DFT results

| crystal | symmetry | case | theory | surface energy [J/m2] |
|---|---|---|---|---|
| AgMgGaSe3 | Cm | (112) facet | r2SCAN+rVV10 | 0.5 |
| Heusler Co2MnSi | - | (331) facet | DFT (r2SCAN) | 2.6 |